LiMoO3 (space group P-1) | r2SCAN | formation enthalpy -2.2 eV atom⁻¹
cubic Sr₂YPaO₆ (space group #225) | r2SCAN | formation enthalpy -3.5 eV atom⁻¹
La3ONSe2 (space group C2/m) | a calculation of effective masses (r2SCAN on HSE06's structure, without spin-orbit coupling) | ⟨mh*⟩ 2.92 m_0 | m*_DOS,e 1.21 m_0 | electron effective mass in the lightest direction 0.52 m_0 | largest principal value of the conduction-band effective mass tensor 2.54 m_0 | energy of the next band above the CBM at the same k-point, relative to the CBM 0.49 eV | hole density-of-states effective mass 4.58 m_0
L12 YPd₃ | PBEsol | logarithmically averaged phonon energy ħω_log 12.2 meV | λ × mean-squared phonon energy 42 meV²
double perovskite Sr₂AlSbO₆ | HSE06 with spin-orbit coupling | calculated bandgap 4.2 eV
trigonal CdZrTeO₆ (space group #149) | r2SCAN | net spin moment 0.0 μB per atom
orthorhombic Na₂SiO₃ (space group #36) | r2SCAN+rVV10 | lowest zone-center optical phonon frequency 140 1/cm | highest phonon frequency at Γ with the non-analytical term correction 1111 1/cm
orthorhombic Mg₅Ga₃ (space group #62) | r2SCAN, from the optical spectrum | ħω_p (Drude) 5.13 eV
NbOBr2 (space group Imm2) | r2SCAN+D4 | calculated Kane energy parameter of the lowest vertical band-to-band transition 0.00 eV
monoclinic WOF₂ (space group #12) | r2SCAN+rVV10 | formation enthalpy -2.4 eV atom⁻¹
monoclinic Ca₂ScSbO₆ (space group #14) | r2SCAN, of the electrons alone, at long wavelengths | refractive index (RI) 1.972 | birefringence Δn 0.013
monoclinic CsPbClF₂ (space group #8) | r2SCAN+rVV10 (remark: without LO-TO splitting) | highest-frequency Γ mode without LO–TO splitting 181 1/cm